Simulation summary

r2SCAN+SOC predicts that the (110) surface of Ir2ZnGa (space group P4/mmm) (8.5 Å film) has a DOS within ~0.2 eV of EF of 0.585 states/eV per atom. MGGAC gives the (110) surface of MgSc2Hf (space group P4/mmm) (6.8 Å film) a DOS within ~0.2 eV of EF of 1.300 states/eV per atom.